Computed values

crystal & space group & theory & volume [Å³ per atom] \\
\hline
K$_2$Mg$_3$GeAs$_4$ & #21 & r2SCAN+rVV10 & 25.8 \\
Ba2Ca12Ga7 & P-6 & r2SCAN & 32.1 \\
ScMg$_3$Pt$_{12}$ & #123 & r2SCAN & 15.3 \\
C$_{11}$H$_{23}$N$_3$OS$_2$ & #2 & r2SCAN+rVV10 & 8.3 \\